Simulation summary

* Mn_2 cluster supported on a MoS2 monolayer, before reaction with the surface: PBEsol (remark: the same calculation in r2SCAN+rVV10 missed its lab check; rests on an intact structure that is metastable against reacting with the surface) energy of the heaped or upright form less the flat-lying form 0.80 eV